Cu₄Ni (I4/m, no. 87), -2.4% biaxial strain in the (001) plane; r2SCAN meta-GGA; electronic DOS in a window of about ±0.2 eV centered on the Fermi energy 0.401 states/eV per atom; strain-induced change in total energy 7.354 meV atom⁻¹; half-trace of the in-plane stress tensor (compression negative) -4.960 GPa